With r2SCAN, we obtain for substitutional C on Si sites at the (131) twin boundary of C54-TiSi2 (areal solute density 1/0.73 nm⁻², indices referred to a cell with a < b < c) (remark: not checked against measurements; the solute relaxes over 1 Å off that site) a segregation energy from its most stable form, off the lattice sites beside an empty Si site, in bulk TiSi2 (negative if bound) (most stable site) of -1.52 eV.
Calculations on a Mg–C defect pair (Mg_Si–C_i) in 4H-SiC (4H polytype, charge +1, Cs symmetry, local vibrational mode: the highest of 8, shared by the defect's Mg and C) with r2SCAN yield a harmonic isotopic shift Δν relative to ¹²C on ¹³C labeling of the defect's C atom of -16.7 1/cm, a ²⁴Mg → ²⁶Mg isotope shift of the harmonic frequency (defect Mg atom substituted) of -3.7 1/cm and a harmonic isotope shift ν(¹³C) − ν(¹²C) for one C neighbor 1.52 Å from the defect's C of -9.4 1/cm.
With HSE06, we obtain for a S–Zr defect pair (S_O–Zr_Si) in α-quartz SiO2 in P3221 (total spin moment of 0 μB in the +2 charge state and 1 μB in the +1 charge state, with a metastable structure in the +1 charge state) (remark: it has rearranged away from the named sites; a lower electronic state was found; such energies were too low in their lab check) a photon energy of vertical emission on electron capture at charge +2, if radiative of 2.66 eV and a vertical absorption energy for exciting a valence band electron to the defect at charge +2 of 5.16 eV.
With r2SCAN molecular dynamics, we obtain for the recoil ejection of Si from the surface of OH/Si(111) at full coverage, one OH per surface Si atom (single MD trajectory, 13.62 eV outward normal recoil of Si (4 Si-Si surface bonds, depth 2.92 Å below the top atom), cell area 1.15 nm², 0 K) an upward displacement of the Si atom at 52.84 fs of 3.56 Å, an upward displacement of the Si atom at 64.84 fs of 4.04 Å, an upward displacement of the Si atom at 79.84 fs of 4.53 Å, an upward displacement of the Si atom at 97.84 fs of 5.01 Å and an upward displacement of the Si atom at 120.34 fs of 5.51 Å.
Calculations on the reaction Rh(acac)(cod)* → Rh(CH3C(O)CHC(CH2)O)(cod)* + H* on Rh(211) precovered with 7.3 CO per nm² (1.78 nm² cell, acac: acetylacetonate, cod: 1,5-cyclooctadiene) with harmonic transition-state theory on RPBE//rev-vdW-DF2 (remark: the barrier may be too high, as the path starts above the reactants' lowest state; may be too fast, as any rise to the separated fragments isn't counted) yield a log10(sr) at 300 °C, with sr the reactive sticking coefficient without blocking by the layer of -38.0.
Calculations on the reaction Ga-O + HF → Ga-F + H-O of one molecule with one Ga-O bond in Ga2O3 in non-crystalline form (scission of one 1.78 Å bond chosen for its low-energy product, with 4 O around the attacked gallium and 2 Ga subtending 140° at the leaving oxygen) with r2SCAN+rVV10 (remark: this method missed its lab check on reaction energies; a learned potential made the glass; other bonds change too; the search is unsure in glasses with a metal; the molecule falls apart with no barrier; the attacked bond doesn't fully break) yield a ΔE_rxn (vs. free molecule + empty glass, negative = favourable) of -1.88 eV.
Calculations on a Ga atom (neighbours O at 1.94, 1.95, 1.98, 1.98 and 1.99 Å; H at 1.83 Å; nearest metal In at 2.86 Å; 1.83 Å from the defect) at an O vacancy holding one H (charge +1; as H on metal; the missing O was bonded to 2 In and 1 Ga; nearest metals In at 1.9 Å, Ga at 2.0 Å, In at 2.5 Å, In at 3.4 Å and In at 3.4 Å) in a-InGaO (In:Ga = 2:1) with HSE06 ΔSCF on r2SCAN geometries (remark: not checked against measurements; a learned potential made the glass; without the cell's charged background, about 0.2 eV higher per unit of positive charge) yield a Ga 2p binding energy relative to the average for gallium in the defect-free film of -0.31 eV.
With HSE06 ΔSCF on r2SCAN geometries, we obtain for a Ga atom (with a share of the trapped electrons; neighbours O at 1.86, 1.93 and 2.12 Å; nearest metal In at 2.74 Å; 1.73 Å from the defect) at an O vacancy holding one H (charge -1; as H on metal; the missing O was bonded to 1 In and 2 Ga; nearest metals Ga at 1.7 Å, Ga at 1.9 Å, In at 2.2 Å, In at 3.2 Å and Ga at 3.5 Å) in a-InGaO (In:Ga = 1:2) (remark: not checked against measurements; a learned potential made the glass; the structure isn't a minimum in HSE06; metals trap two of the electrons, and in HSE06 such forms are almost never as stable as charge +1; without the cell's charged background, about 0.2 eV higher per unit of positive charge) a Ga 2p binding energy relative to the average for gallium in the defect-free film of -0.29 eV.
Calculations on a surface Cu atom (bonded to 8 Cu, and to N of the adsorbate; 0.1 Å above the adsorbate-free surface's top heavy atom; one of 4 alike) beside the adsorbed product of the step N2H4 → NH2* + NH2* (N2H4 dissociates at its N-N bond) on Cu(100) (clean surface) (at a coverage of 0.99/nm²) with r2SCAN ΔSCF on r2SCAN+rVV10 geometries (remark: the product may have lower forms) yield a BE(Cu 2p3/2) relative to the Fermi edge with single-line experimental calibration of 932.40 eV, a Cu 2p3/2 CLS relative to the substrate component of -0.41 eV, a Cu 2p3/2 initial-state shift vs. the substrate line of -0.32 eV and a final-state (screening) contribution to the Cu 2p3/2 binding energy shift from the substrate line of -0.09 eV.
Calculations on the etch step (*C)2(*CH)CH + CF3(g) → (*C)2(*CH)C• + CHF3(g) (CF3• taking H) on mono-H-terminated diamond(100)-(2×1) with one H per dimer atom (1.01 nm² surface cell) with transition-state theory on HSE06-D3(BJ)//r2SCAN+rVV10 (remark: this method missed its lab check on barriers; semilocal DFT tends to lower or remove radicals' barriers) yield a base-10 logarithm of the reaction rate in s⁻¹ per unoccupied site, starting from the gaseous reactant at 1 Torr and 25 °C of 0.9, a base-10 logarithm of the reaction rate in s⁻¹ per unoccupied site, starting from the gaseous reactant at 1 Torr and 250 °C of 1.6, a base-10 logarithm of the reaction rate in s⁻¹ per unoccupied site, starting from the gaseous reactant at 1 Torr and 600 °C of 2.3 and a common logarithm of the rate coefficient in s⁻¹ for crossing the barrier from the adsorbed state at 25 °C of 9.5.
With r2SCAN+rVV10//rev-vdW-DF2, we obtain for Ni–I bond cleavage in adsorbed NiI, leaving Ni* and I*, on Ni2Al3(10-11) with Al termination (remark: the same calculation in rev-vdW-DF2 missed its lab check) an energy barrier for the surface reaction from the adsorbed initial state of 0.55 eV.
With HSE06 on r2SCAN geometries, we obtain for an O atom (of a hydroxyl; neighbours Ga at 1.87 Å (which has 4 O), Ga at 2.06 Å (5 O); H at 0.972 Å; 0.97 Å from the defect) at interstitial H (charge +1; as a hydroxyl; nearest metals Ga at 2.4 Å, Ga at 2.5 Å, Ga at 2.6 Å, Ga at 2.8 Å and Ga at 3.1 Å) in a-InGaO (In:Ga = 1:5) (remark: such values missed their lab check; a learned potential made the glass; includes a lasting rearrangement of the glass) a ¹⁷O C_Q of 7.14 MHz and an asymmetry ηQ of the quadrupole coupling tensor of 0.69.
With PBEsol on HSE06 geometries, we obtain for Ag on Zn's site next to a vacancy of O in wurtzite ZnO in P63mc (charge +2, spin 1/2, about Cs symmetry, nucleus: O with 4 Zn at 1.96 to 1.97 Å, 5.19 Å from the atom with the most spin) an isotropic part of the ¹⁷O hyperfine tensor of -2.68 MHz, an A_dip(¹⁷O) (A∥ = A_iso + 2A_dip) of -3.05 MHz, an eQV_zz/h at the ¹⁷O nucleus of -0.70 MHz and a spin-up minus spin-down electron count in the atom's Voronoi cell of 0.018 electrons.
Calculations on the reaction Sc(Me-amd)Cp2(g) + 3/2 SiH3N(CH3)2(g) → ScSi(s) + 27/4 C2H4(g) + 7/2 HCN(g) + 1/2 SiH4(g) (Me-amd: N,N'-dimethylacetamidinate) with rev-vdW-DF2 (remark: this method missed its lab check, putting depositions too far uphill) yield an electronic energy change of the reaction, ΔE of 10.32 eV, a reaction free energy at 200 °C with each gas at 1 bar of 3.58 eV, a reaction free energy at 300 °C with each gas at 1 bar of 2.30 eV and a reaction free energy at 400 °C with each gas at 1 bar of 1.03 eV.
With HSE06 on r2SCAN+rVV10 geometries, we obtain for antipolar o-ZrO2 (Pbca) with 3.12% of cation sites occupied by Si and 3.12% by Sn (zero external stress, random alloy modelled by one Zr30SiSnO64 SQS) (remark: not checked against measurements) a calculated VBM–CBM gap (counting any defect levels) of 5.10 eV.
With HSE06, we obtain for Cl at an interstitial site (Cl_i) in ferroelectric LiNbO3 (μi = μi(pure element) for every species) (remark: a lower state may be missing; the guest may have taken a host atom's site; an unsure finite-size correction; not checked against measurements) a defect formation energy of the +5 charge state for EF at the valence band edge of -5.94 eV.
Calculations on substitutional Si on the O site (Si_O) in MgAl2O4 spinel in Fd-3m with r2SCAN with HSE06 band edges (remark: an unsure finite-size correction; the host's gap may be too narrow) yield an E(5+/4+) - E_VBM of 1.43 eV and an E_CBM - E(5+/4+) of 5.76 eV.
With HISS, we obtain for the V_Ga-H complex near the interface of SiO2 on polar GaN faces (3.3 Å from the SiO2/Ga-face GaN(0001) interface (interface 1), on the GaN side) (remark: one site in one model; a metastable level in HSE06; the defect moves or rebonds away from this site; the same calculation in HSE06 missed its lab check) a (+3/+2) charge transition level above the VBM of GaN of 1.40 eV.
Calculations on the reaction Ba* + 2 F* + 2 HI(g) → Ba vacancy + BaI2(g) + 2 HF(g) at a top Ba atom (originally bonded to 7 F) on BaF2 surface with (111) orientation (1.48 nm² surface cell) with ωB97M-V//r2SCAN+rVV10 (remark: r2SCAN+rVV10 missed its lab check on which materials etch) yield an overall reaction energy per removed atom of 5.41 eV.
With HSE06 ΔSCF on r2SCAN geometries, we obtain for an Al–F defect pair (Al_Sc–F_O) in cubic Sc2O3 in Ia-3 (charge +1, on the Sc site with 6 O at 2.12 Å, atom: Al with 5 O at 1.85 to 1.94 Å and 1 F at 2.29 Å, part of the defect) (remark: such values missed their lab check, which had only other elements) a ΔEB(Al 2p) relative to Al_Sc (q = 0) of 0.44 eV.
Calculations on the 12 O atoms (those within 4 Å of the defect) at an O vacancy holding one H (charge +1; as H on metal; the missing O was bonded to 1 In and 3 Zn; nearest metals Zn at 2.0 Å, Zn at 2.1 Å, In at 2.4 Å, Zn at 2.8 Å and Zn at 3.4 Å) in amorphous In-Zn oxide (In:Zn = 1:3) with r2SCAN (remark: not checked against measurements; a learned potential made the glass; without the cell's charged background, about 0.2 eV higher per unit of positive charge) yield an average initial-state O 1s core-level binding energy shift relative to the same atoms in the defect-free structure of 0.11 eV.
With r2SCAN, we obtain for an H atom (neighbours Ga at 1.53 Å (which has 4 O); nearest O at 2.48 and 2.79 Å) at an O vacancy holding two H (charge 0; as two H on metals; the missing O was bonded to 3 Ga; nearest metals Ga at 1.9 Å, Ga at 2.1 Å, Ga at 2.6 Å, Ga at 3.0 Å and Ga at 3.4 Å) in a-GaZnO (Ga:Zn = 5:1) (remark: such values missed their lab check, which had only other elements; a learned potential made the glass) a ²H quadrupole coupling C_Q (eQV_zz/h) of 0.081 MHz and an asymmetry ηQ of the quadrupole coupling tensor of 0.02.
Calculations on the reaction Mg* + 2 F* + 2 C2H6(g) → Mg vacancy + Mg(C2H5)2(g) + 2 HF(g) at a top Mg atom (originally bonded to 5 F) on MgF2 surface with (110) orientation (1.58 nm² surface cell) with HSE06-D3(BJ)//r2SCAN+rVV10 (remark: r2SCAN+rVV10 missed its lab check on which materials etch) yield an overall reaction energy per removed atom of 10.30 eV.
With PBEsol on HSE06 geometries, we obtain for substitutional Ru on the Al site (Ru_Al) in wurtzite AlN in P63mc (charge +2, spin 1/2, about Cs symmetry, nucleus: N with 3 Al at 1.95 to 1.96 Å and 1 Ru at 1.96 Å, 1.96 Å from the atom with the most spin) a ¹⁴N isotropic hyperfine coupling constant of -0.01 MHz, a ¹⁴N dipolar HFCC A_dip (A∥ = A_iso + 2A_dip) of 3.99 MHz, a quadrupolar coupling constant CQ for nitrogen-14 of 2.29 MHz and a spin-up minus spin-down electron count in the atom's Voronoi cell of 0.068 electrons.
Calculations on a Si DB backed by three O atoms near the Si0.75Ge0.25(110)/SiO2 interface, Si0.75Ge0.25 strained to Si (4.3 Å into the amorphous SiO2 from interface 2, total charge 0, reaction: Si-H + HCl → Si-Cl + H2) with HISS + transition-state theory with a kT/h prefactor (remark: one path at one site in one model; an end point may not be fully relaxed; not checked against measurements) yield a log10 k_−1 (k_−1 in s⁻¹, reverse step, ZPE-corrected) at 125 °C of -21.1 and a log10 k_−1 (k_−1 in s⁻¹, reverse step, ZPE-corrected) at 400 °C of -7.0.
With BEEF-vdW on rescaled rev-vdW-DF2 geometries, we obtain for Ru in place of one Si atom 2.6 Å below the Si/Ti-terminated Ti5Si3(0001) surface (remark: the same calculation in rev-vdW-DF2 missed its lab check on pure metals; run without spin, though it may be magnetic) an E_f(Ru_Si) with respect to solid Ru and Si of 1.32 eV.
With r2SCAN, we obtain for BP (F-43m) with O on 1.56% of the P sites (6.7×10²⁰ cm⁻³) (periodic array of neutral dopants, at the undoped r2SCAN lattice, site symmetry 3m, no spin-orbit coupling) (remark: not checked against measurements) a total magnetic moment per dopant of 1 Bohr magnetons, a local magnetic moment of O of 0.04 Bohr magnetons and a spin magnetic moment on the atoms coordinating O of 0.32 Bohr magnetons.
Calculations on the gas-phase ion-pair formation e⁻ + Nb(SiMe3)F4 → NbF4⁻ + SiMe3⁺ + e⁻ with ωB97M-V//ωB97X-D3(BJ) (remark: not checked against measurements) yield a 0 K thermochemical threshold energy of 6.43 eV.
With RPBE on r2SCAN+rVV10 geometries, we obtain for one V atom on free-standing monolayer 1T-TiS2 with two S vacancies, one in each face and as close as they can be (remark: not checked against measurements; the empty opening is metastable; assumes that the spin changes freely; a lower state that displaces an atom of the sheet isn't counted) an energy barrier for passing through the monolayer from its lowest-energy site of 1.31 eV.
With HSE06 on r2SCAN geometries, we obtain for an H atom (neighbours Zn at 1.61 Å (which has 3 O), Zn at 1.71 Å (5 O); nearest O at 2.49 and 2.53 Å) at interstitial H (charge -1; as H on metal; nearest metals Zn at 1.6 Å, Zn at 1.7 Å, Zn at 2.7 Å, Zn at 2.9 Å and Zn at 3.0 Å) in a-GaZnO (Ga:Zn = 1:5) (remark: such values missed their lab check, which had only other elements; a learned potential made the glass; usually not the lowest form at this charge; includes a lasting rearrangement of the glass) a ²H quadrupole coupling C_Q (eQV_zz/h) of 0.084 MHz and an asymmetry ηQ of the quadrupole coupling tensor of 0.20.
Calculations on the band of the O-H stretch of hydrogen-bonded OH bonded to two Al (one mode per cell) at the reacting site after the step O-H* + RuCp2 → O-Ru(C5H5)* + CpH on hydroxylated α-Al2O3(0001) surface with 15.3 bridging OH groups per nm² (cell area 1.4 nm²) with rev-vdW-DF2 (remark: not checked against measurements; the product may have lower forms) yield an IR intensity per cell with the field normal to the surface of 0.2 km/mol.
Calculations on a single Hf adatom at an A step (with a square microfacet) of Pd(111) with transition-state theory on PBEsol (remark: the same calculation in r2SCAN+rVV10 missed its lab check on barriers; the adatom is metastable, as it's lower once it enters or rearranges the surface) yield a k_edge per path for hopping along the step foot (T = 25 °C) of 54 s⁻¹, a k_edge per path for hopping along the step foot (T = 100 °C) of 7600 s⁻¹, a k_edge per path for hopping along the step foot (T = 250 °C) of 2.2e+06 s⁻¹ and a k_edge per path for hopping along the step foot (T = 400 °C) of 4.9e+07 s⁻¹.